hexagonal Ge2Bi2Te5 [P-3m1], -1% biaxial strain in the (0001) plane by HSE06@PBE => calculated smallest direct gap 1.048 eV
Hf2ZrN2 [R-3m] by DFT (PBE) => volume 14.2 Å³ per atom